Calculated properties

rev-vdW-DF2//r²SCAN+rVV10 predicts that the reaction O-Si(SiCl3)Cl2* + H2O + NH3 → O-Si(SiCl3)Cl(OH)* + NH3·HCl (co-reactant's ligand exchange; following O-H* + Si2Cl6 → O-Si(SiCl3)Cl2* + HCl; the grafted Si is bonded to one O of the surface; SiCl3 = trichlorosilyl) on α-cristobalite SiO2(101) with 4.9 single silanols per nm² (1.63 nm² cell) (remark: r2SCAN+rVV10 missed its lab check on barriers) has an activation energy from the adsorbed state of 0.19 eV, a transition-state energy relative to the separated reactants of -1.04 eV and a reverse activation energy relative to the adsorbed products of 1.12 eV.